With rev-vdW-DF2, we obtain for MoOCl$_4$ on H-precovered Mo(110) (5.3 H/nm²) (1.12 nm² surface supercell) (remark: an adsorbed state may be short-lived; it may split as it lands) a shortest Mo-Mo bond length at the adsorbate/surface interface of 2.49 Å, a closest Cl(ads)–Mo(surf) contact of 2.52 Å, a closest O(ads)–Mo(surf) contact of 2.05 Å, a longest molybdenum-chlorine bond length in the adsorbate of 2.61 Å and a r(Mo–O) within the adsorbate of 2.40 Å.
Calculations on Mo(HI)(NH) adsorbed on Mo/N-terminated β-Mo2N(001) with rev-vdW-DF2 yield a shortest Mo-Mo bond length at the adsorbate/surface interface of 2.40 Å, a closest N(ads)–Mo(surf) contact of 2.14 Å, a r(Mo–I) within the adsorbate of 2.77 Å, a r(I–H) within the adsorbate of 1.72 Å, a r(Mo–N) within the adsorbate of 1.93 Å and a r(N–H) within the adsorbate of 1.02 Å.